First-principles data

formula  symmetry  case  theory  remark  result
wurtzite GaN  P63mc  Fe on Ga's site next to a vacancy of N, charge +1, spin 5/2, about Cs symmetry, nucleus: Ga with 4 N at 1.94 to 1.96 Å, 3.19 Å from the atom with the most spin, mean of 2 alike  DD-PBE0 on HSE06 geometries  -  ⁶⁹Ga quadrupole coupling constant 6.88 MHz; net spin within the atom's Voronoi cell 0.011 electrons
β-gallia  -  vacant Ga site (Va<sub>Ga</sub>), charge -2, spin 1/2, on the Ga site with 4 O at a mean 1.84 Å, about Cs symmetry, nucleus: Ga with 6 O at 1.87 to 2.21 Å, part of the defect, 6.55 Å from the atom with the most spin  HSE06  the state is in doubt  ⁶⁹Ga quadrupole coupling constant -38.0 MHz; quadrupole asymmetry parameter 0.62; net spin within the atom's Voronoi cell 0.000 electrons